monoclinic La2Ni5B4 (C2/m, monoclinic); a learned potential, on slabs that it relaxed and DFT didn't; area-weighted surface energy of the Wulff shape (MLIP-relaxed slabs, no DFT relaxation) 1.90 J/m2; Wulff area fraction of the main facet family from slabs relaxed with a machine-learning potential but not with DFT 24 %; equilibrium morphology flatness from MLFF-optimised slabs without DFT re-optimisation 1.148; Wulff shape elongation (MLIP-relaxed slabs, no DFT relaxation) 1.07; sphericity Ψ of the Wulff construction from slabs optimized with a machine-learned interatomic potential and not with DFT 0.94
triclinic MnAu3(IO3)6 (P-1, triclinic); a learned potential, on slabs that it relaxed and DFT didn't; area-weighted surface energy of the Wulff shape (MLIP-relaxed slabs, no DFT relaxation) 0.35 J/m2; Wulff area fraction of the main facet family from slabs relaxed with a machine-learning potential but not with DFT 22 %; equilibrium morphology flatness from MLFF-optimised slabs without DFT re-optimisation 1.13; Wulff shape elongation (MLIP-relaxed slabs, no DFT relaxation) 1.16; sphericity Ψ of the Wulff construction from slabs optimized with a machine-learned interatomic potential and not with DFT 0.913
layered perovskite Sr2VO4; a learned potential, on slabs that it relaxed and DFT didn't; area-weighted surface energy of the Wulff shape (MLIP-relaxed slabs, no DFT relaxation) 1.05 J/m2; Wulff area fraction of the main facet family from slabs relaxed with a machine-learning potential but not with DFT 36 %; equilibrium morphology flatness from MLFF-optimised slabs without DFT re-optimisation 1.249; Wulff shape elongation (MLIP-relaxed slabs, no DFT relaxation) 1; sphericity Ψ of the Wulff construction from slabs optimized with a machine-learned interatomic potential and not with DFT 0.90
trigonal Sc4V2O9 (P-3c1, trigonal); a learned potential, on slabs that it relaxed and DFT didn't; area-weighted surface energy of the Wulff shape (MLIP-relaxed slabs, no DFT relaxation) 1.62 J/m2; Wulff area fraction of the main facet family from slabs relaxed with a machine-learning potential but not with DFT 54 %; equilibrium morphology flatness from MLFF-optimised slabs without DFT re-optimisation 1; Wulff shape elongation (MLIP-relaxed slabs, no DFT relaxation) 1; sphericity Ψ of the Wulff construction from slabs optimized with a machine-learned interatomic potential and not with DFT 0.93
tetragonal ScV2O4 (I4_1/amd, tetragonal); a learned potential, on slabs that it relaxed and DFT didn't; area-weighted surface energy of the Wulff shape (MLIP-relaxed slabs, no DFT relaxation) 1.28 J/m2; Wulff area fraction of the main facet family from slabs relaxed with a machine-learning potential but not with DFT 61 %; equilibrium morphology flatness from MLFF-optimised slabs without DFT re-optimisation 1.03; Wulff shape elongation (MLIP-relaxed slabs, no DFT relaxation) 1; sphericity Ψ of the Wulff construction from slabs optimized with a machine-learned interatomic potential and not with DFT 0.83
orthorhombic Sc5Si6 (Cmmm, orthorhombic); a learned potential, on slabs that it relaxed and DFT didn't; area-weighted surface energy of the Wulff shape (MLIP-relaxed slabs, no DFT relaxation) 1.37 J/m2; Wulff area fraction of the main facet family from slabs relaxed with a machine-learning potential but not with DFT 40 %; equilibrium morphology flatness from MLFF-optimised slabs without DFT re-optimisation 1.003; Wulff shape elongation (MLIP-relaxed slabs, no DFT relaxation) 1.13; sphericity Ψ of the Wulff construction from slabs optimized with a machine-learned interatomic potential and not with DFT 0.92
RbB3O5 (P212121); a learned potential, on slabs that it relaxed and DFT didn't; area-weighted surface energy of the Wulff shape (MLIP-relaxed slabs, no DFT relaxation) 0.56 J/m2; Wulff area fraction of the main facet family from slabs relaxed with a machine-learning potential but not with DFT 30 %; equilibrium morphology flatness from MLFF-optimised slabs without DFT re-optimisation 2.28; Wulff shape elongation (MLIP-relaxed slabs, no DFT relaxation) 1.23; sphericity Ψ of the Wulff construction from slabs optimized with a machine-learned interatomic potential and not with DFT 0.79
ScPd12B6 (Cmc21); a learned potential, on slabs that it relaxed and DFT didn't; area-weighted surface energy of the Wulff shape (MLIP-relaxed slabs, no DFT relaxation) 1.78 J/m2; Wulff area fraction of the main facet family from slabs relaxed with a machine-learning potential but not with DFT 12 %; equilibrium morphology flatness from MLFF-optimised slabs without DFT re-optimisation 1.01; Wulff shape elongation (MLIP-relaxed slabs, no DFT relaxation) 1.02; sphericity Ψ of the Wulff construction from slabs optimized with a machine-learned interatomic potential and not with DFT 0.98
tetragonal Nb2Si (I4/mcm, tetragonal); a learned potential, on slabs that it relaxed and DFT didn't; area-weighted surface energy of the Wulff shape (MLIP-relaxed slabs, no DFT relaxation) 2.881 J/m2; Wulff area fraction of the main facet family from slabs relaxed with a machine-learning potential but not with DFT 38 %; equilibrium morphology flatness from MLFF-optimised slabs without DFT re-optimisation 1.1; Wulff shape elongation (MLIP-relaxed slabs, no DFT relaxation) 1; sphericity Ψ of the Wulff construction from slabs optimized with a machine-learned interatomic potential and not with DFT 0.98
orthorhombic Sc3AsS (Pnma, orthorhombic); a learned potential, on slabs that it relaxed and DFT didn't; area-weighted surface energy of the Wulff shape (MLIP-relaxed slabs, no DFT relaxation) 1.27 J/m2; Wulff area fraction of the main facet family from slabs relaxed with a machine-learning potential but not with DFT 16 %; equilibrium morphology flatness from MLFF-optimised slabs without DFT re-optimisation 1.12; Wulff shape elongation (MLIP-relaxed slabs, no DFT relaxation) 1.13; sphericity Ψ of the Wulff construction from slabs optimized with a machine-learned interatomic potential and not with DFT 0.96
monoclinic Mn3Ga2O8 (C2/m, monoclinic); a learned potential, on slabs that it relaxed and DFT didn't; area-weighted surface energy of the Wulff shape (MLIP-relaxed slabs, no DFT relaxation) 1.23 J/m2; Wulff area fraction of the main facet family from slabs relaxed with a machine-learning potential but not with DFT 24 %; equilibrium morphology flatness from MLFF-optimised slabs without DFT re-optimisation 1.34; Wulff shape elongation (MLIP-relaxed slabs, no DFT relaxation) 1.03; sphericity Ψ of the Wulff construction from slabs optimized with a machine-learned interatomic potential and not with DFT 0.93
hexagonal HfNiGa (P-62m, hexagonal); a learned potential, on slabs that it relaxed and DFT didn't; area-weighted surface energy of the Wulff shape (MLIP-relaxed slabs, no DFT relaxation) 2.25 J/m2; Wulff area fraction of the main facet family from slabs relaxed with a machine-learning potential but not with DFT 51 %; equilibrium morphology flatness from MLFF-optimised slabs without DFT re-optimisation 1.082; Wulff shape elongation (MLIP-relaxed slabs, no DFT relaxation) 1; sphericity Ψ of the Wulff construction from slabs optimized with a machine-learned interatomic potential and not with DFT 0.97
hexagonal Ni2Mn3O8 (P6_3mc, hexagonal); a learned potential, on slabs that it relaxed and DFT didn't; area-weighted surface energy of the Wulff shape (MLIP-relaxed slabs, no DFT relaxation) 1.01 J/m2; Wulff area fraction of the main facet family from slabs relaxed with a machine-learning potential but not with DFT 64 %; equilibrium morphology flatness from MLFF-optimised slabs without DFT re-optimisation 1; Wulff shape elongation (MLIP-relaxed slabs, no DFT relaxation) 1.08; sphericity Ψ of the Wulff construction from slabs optimized with a machine-learned interatomic potential and not with DFT 0.86
tetragonal Ti3Al7 (I4_1/amd, tetragonal); a learned potential, on slabs that it relaxed and DFT didn't; area-weighted surface energy of the Wulff shape (MLIP-relaxed slabs, no DFT relaxation) 1.52 J/m2; Wulff area fraction of the main facet family from slabs relaxed with a machine-learning potential but not with DFT 83.6 %; equilibrium morphology flatness from MLFF-optimised slabs without DFT re-optimisation 1.03; Wulff shape elongation (MLIP-relaxed slabs, no DFT relaxation) 1; sphericity Ψ of the Wulff construction from slabs optimized with a machine-learned interatomic potential and not with DFT 0.90
Zr6MnBi2 (P-62m); a learned potential, on slabs that it relaxed and DFT didn't; area-weighted surface energy of the Wulff shape (MLIP-relaxed slabs, no DFT relaxation) 1.561 J/m2; Wulff area fraction of the main facet family from slabs relaxed with a machine-learning potential but not with DFT 37 %; equilibrium morphology flatness from MLFF-optimised slabs without DFT re-optimisation 1; Wulff shape elongation (MLIP-relaxed slabs, no DFT relaxation) 1.16; sphericity Ψ of the Wulff construction from slabs optimized with a machine-learned interatomic potential and not with DFT 0.96
hexagonal Na3Sr4Al5 (P6_3/mmc, hexagonal), face: (0 0 1); a learned potential, on slabs that it relaxed and DFT didn't; area-weighted surface energy of the Wulff shape (MLIP-relaxed slabs, no DFT relaxation) 0.42 J/m2; Wulff area fraction of the main facet family from slabs relaxed with a machine-learning potential but not with DFT 48 %; equilibrium morphology flatness from MLFF-optimised slabs without DFT re-optimisation 2.06; Wulff shape elongation (MLIP-relaxed slabs, no DFT relaxation) 1; sphericity Ψ of the Wulff construction from slabs optimized with a machine-learned interatomic potential and not with DFT 0.85; proportion of the equilibrium habit covered by {001} faces, based on MLP-relaxed slabs without DFT re-relaxation 48.3 %
tetragonal ordered Mg0.25Zn0.75Se (I-42m, tetragonal), face: (1 0 0); a learned potential, on slabs that it relaxed and DFT didn't; area-weighted surface energy of the Wulff shape (MLIP-relaxed slabs, no DFT relaxation) 0.56 J/m2; Wulff area fraction of the main facet family from slabs relaxed with a machine-learning potential but not with DFT 66 %; equilibrium morphology flatness from MLFF-optimised slabs without DFT re-optimisation 1.02; Wulff shape elongation (MLIP-relaxed slabs, no DFT relaxation) 1; sphericity Ψ of the Wulff construction from slabs optimized with a machine-learned interatomic potential and not with DFT 0.909; proportion of the equilibrium habit covered by {100} faces, based on MLP-relaxed slabs without DFT re-relaxation 0.00 %
monoclinic CuMnO2 (C2/m, monoclinic); a learned potential, on slabs that it relaxed and DFT didn't; area-weighted surface energy of the Wulff shape (MLIP-relaxed slabs, no DFT relaxation) 0.83 J/m2; Wulff area fraction of the main facet family from slabs relaxed with a machine-learning potential but not with DFT 46 %; equilibrium morphology flatness from MLFF-optimised slabs without DFT re-optimisation 1.72; Wulff shape elongation (MLIP-relaxed slabs, no DFT relaxation) 1.489; sphericity Ψ of the Wulff construction from slabs optimized with a machine-learned interatomic potential and not with DFT 0.79
tetragonal ordered KMg0.5Zn0.5F3 (P4/mmm, tetragonal); a learned potential, on slabs that it relaxed and DFT didn't; area-weighted surface energy of the Wulff shape (MLIP-relaxed slabs, no DFT relaxation) 0.62 J/m2; Wulff area fraction of the main facet family from slabs relaxed with a machine-learning potential but not with DFT 61 %; equilibrium morphology flatness from MLFF-optimised slabs without DFT re-optimisation 1.02; Wulff shape elongation (MLIP-relaxed slabs, no DFT relaxation) 1; sphericity Ψ of the Wulff construction from slabs optimized with a machine-learned interatomic potential and not with DFT 0.852
Ba3SeO6 (R-3); a learned potential, on slabs that it relaxed and DFT didn't; area-weighted surface energy of the Wulff shape (MLIP-relaxed slabs, no DFT relaxation) 0.69 J/m2; Wulff area fraction of the main facet family from slabs relaxed with a machine-learning potential but not with DFT 57 %; equilibrium morphology flatness from MLFF-optimised slabs without DFT re-optimisation 1; Wulff shape elongation (MLIP-relaxed slabs, no DFT relaxation) 1.33; sphericity Ψ of the Wulff construction from slabs optimized with a machine-learned interatomic potential and not with DFT 0.91
tetragonal Bi2O2Te (I4/mmm, tetragonal), face: (0 0 1); a learned potential, on slabs that it relaxed and DFT didn't; area-weighted surface energy of the Wulff shape (MLIP-relaxed slabs, no DFT relaxation) 0.58 J/m2; Wulff area fraction of the main facet family from slabs relaxed with a machine-learning potential but not with DFT 31 %; equilibrium morphology flatness from MLFF-optimised slabs without DFT re-optimisation 1.113; Wulff shape elongation (MLIP-relaxed slabs, no DFT relaxation) 1; sphericity Ψ of the Wulff construction from slabs optimized with a machine-learned interatomic potential and not with DFT 0.97; proportion of the equilibrium habit covered by {001} faces, based on MLP-relaxed slabs without DFT re-relaxation 3 %
triclinic Hf15SiO32 (P1, triclinic); a learned potential, on slabs that it relaxed and DFT didn't; area-weighted surface energy of the Wulff shape (MLIP-relaxed slabs, no DFT relaxation) 1.55 J/m2; Wulff area fraction of the main facet family from slabs relaxed with a machine-learning potential but not with DFT 22 %; equilibrium morphology flatness from MLFF-optimised slabs without DFT re-optimisation 1.1; Wulff shape elongation (MLIP-relaxed slabs, no DFT relaxation) 1; sphericity Ψ of the Wulff construction from slabs optimized with a machine-learned interatomic potential and not with DFT 0.908
tetragonal Ca5In3 (I4/mcm, tetragonal); a learned potential, on slabs that it relaxed and DFT didn't; area-weighted surface energy of the Wulff shape (MLIP-relaxed slabs, no DFT relaxation) 0.70 J/m2; Wulff area fraction of the main facet family from slabs relaxed with a machine-learning potential but not with DFT 39 %; equilibrium morphology flatness from MLFF-optimised slabs without DFT re-optimisation 1.188; Wulff shape elongation (MLIP-relaxed slabs, no DFT relaxation) 1; sphericity Ψ of the Wulff construction from slabs optimized with a machine-learned interatomic potential and not with DFT 0.96
NdCo4Sn6 (I-42m), face: (0 0 1); a learned potential, on slabs that it relaxed and DFT didn't; area-weighted surface energy of the Wulff shape (MLIP-relaxed slabs, no DFT relaxation) 1.33 J/m2; Wulff area fraction of the main facet family from slabs relaxed with a machine-learning potential but not with DFT 18 %; equilibrium morphology flatness from MLFF-optimised slabs without DFT re-optimisation 1; Wulff shape elongation (MLIP-relaxed slabs, no DFT relaxation) 1; sphericity Ψ of the Wulff construction from slabs optimized with a machine-learned interatomic potential and not with DFT 0.98; proportion of the equilibrium habit covered by {001} faces, based on MLP-relaxed slabs without DFT re-relaxation 11 %
rhombohedral ordered Hf0.2Zr0.8N (R-3m, rhombohedral); a learned potential, on slabs that it relaxed and DFT didn't; area-weighted surface energy of the Wulff shape (MLIP-relaxed slabs, no DFT relaxation) 2.47 J/m2; Wulff area fraction of the main facet family from slabs relaxed with a machine-learning potential but not with DFT 31 %; equilibrium morphology flatness from MLFF-optimised slabs without DFT re-optimisation 1; Wulff shape elongation (MLIP-relaxed slabs, no DFT relaxation) 1.2; sphericity Ψ of the Wulff construction from slabs optimized with a machine-learned interatomic potential and not with DFT 0.93
tetragonal Nb5Pd2 (I4/mmm, tetragonal); a learned potential, on slabs that it relaxed and DFT didn't; area-weighted surface energy of the Wulff shape (MLIP-relaxed slabs, no DFT relaxation) 2.50 J/m2; Wulff area fraction of the main facet family from slabs relaxed with a machine-learning potential but not with DFT 24.4 %; equilibrium morphology flatness from MLFF-optimised slabs without DFT re-optimisation 1.17; Wulff shape elongation (MLIP-relaxed slabs, no DFT relaxation) 1; sphericity Ψ of the Wulff construction from slabs optimized with a machine-learned interatomic potential and not with DFT 0.96
rhombohedral Cu8Ge3 (R-3c, rhombohedral); a learned potential, on slabs that it relaxed and DFT didn't; area-weighted surface energy of the Wulff shape (MLIP-relaxed slabs, no DFT relaxation) 1.39 J/m2; Wulff area fraction of the main facet family from slabs relaxed with a machine-learning potential but not with DFT 24 %; equilibrium morphology flatness from MLFF-optimised slabs without DFT re-optimisation 1.03; Wulff shape elongation (MLIP-relaxed slabs, no DFT relaxation) 1; sphericity Ψ of the Wulff construction from slabs optimized with a machine-learned interatomic potential and not with DFT 0.98
tetragonal ZrGeO4 (I4_1/a, tetragonal); a learned potential, on slabs that it relaxed and DFT didn't; area-weighted surface energy of the Wulff shape (MLIP-relaxed slabs, no DFT relaxation) 1.67 J/m2; Wulff area fraction of the main facet family from slabs relaxed with a machine-learning potential but not with DFT 33 %; equilibrium morphology flatness from MLFF-optimised slabs without DFT re-optimisation 1.34; Wulff shape elongation (MLIP-relaxed slabs, no DFT relaxation) 1; sphericity Ψ of the Wulff construction from slabs optimized with a machine-learned interatomic potential and not with DFT 0.95
monoclinic La5Mo2O12 (C2/m, monoclinic); a learned potential, on slabs that it relaxed and DFT didn't; area-weighted surface energy of the Wulff shape (MLIP-relaxed slabs, no DFT relaxation) 1.06 J/m2; Wulff area fraction of the main facet family from slabs relaxed with a machine-learning potential but not with DFT 54 %; equilibrium morphology flatness from MLFF-optimised slabs without DFT re-optimisation 1.179; Wulff shape elongation (MLIP-relaxed slabs, no DFT relaxation) 1.15; sphericity Ψ of the Wulff construction from slabs optimized with a machine-learned interatomic potential and not with DFT 0.89
orthorhombic Hf2TiO6 (Pbcn, orthorhombic); a learned potential, on slabs that it relaxed and DFT didn't; area-weighted surface energy of the Wulff shape (MLIP-relaxed slabs, no DFT relaxation) 1.54 J/m2; Wulff area fraction of the main facet family from slabs relaxed with a machine-learning potential but not with DFT 55 %; equilibrium morphology flatness from MLFF-optimised slabs without DFT re-optimisation 1.06; Wulff shape elongation (MLIP-relaxed slabs, no DFT relaxation) 1.08; sphericity Ψ of the Wulff construction from slabs optimized with a machine-learned interatomic potential and not with DFT 0.94
orthorhombic La2YNi (Pnma, orthorhombic); a learned potential, on slabs that it relaxed and DFT didn't; area-weighted surface energy of the Wulff shape (MLIP-relaxed slabs, no DFT relaxation) 1.08 J/m2; Wulff area fraction of the main facet family from slabs relaxed with a machine-learning potential but not with DFT 12 %; equilibrium morphology flatness from MLFF-optimised slabs without DFT re-optimisation 1.01; Wulff shape elongation (MLIP-relaxed slabs, no DFT relaxation) 1.03; sphericity Ψ of the Wulff construction from slabs optimized with a machine-learned interatomic potential and not with DFT 0.98
Sr3Ru2O7 (I4/mmm); a learned potential, on slabs that it relaxed and DFT didn't; area-weighted surface energy of the Wulff shape (MLIP-relaxed slabs, no DFT relaxation) 1.15 J/m2; Wulff area fraction of the main facet family from slabs relaxed with a machine-learning potential but not with DFT 41 %; equilibrium morphology flatness from MLFF-optimised slabs without DFT re-optimisation 1.414; Wulff shape elongation (MLIP-relaxed slabs, no DFT relaxation) 1; sphericity Ψ of the Wulff construction from slabs optimized with a machine-learned interatomic potential and not with DFT 0.88